Simulation summary

compound & symmetry & method & excess enthalpy over a mechanical mixture of I$\bar{4}$2m Ga$_{4}$NPAs$_{2}$ and I$\bar{4}$2m Al$_{4}$NPAs$_{2}$ [meV/atom] \\
\hline
AlGa3NPAs2 & Cm & HSE06 & -0.838 \\
Al3GaNPAs2 & Cm & HSE06 & -1.715 \\
Al$_{2}$As$_{2}$Ga$_{2}$NP & C2 & HSE06 & -1.699 \\